DFT results

bare (111) facet of bixbyite-structured Y₂O₃, reaction Y* + 3 HCl(g) + DME(g) → Y vacancy holding 3 H + YCl3(DME)(g) (DME = 1,2-dimethoxyethane) at a top Y atom (originally bonded to 5 O), 1.94 nm² cell by ωB97M-V//r²SCAN+rVV10 (remark: not checked against measurements) → ΔE_overall per atom removed -2.23 eV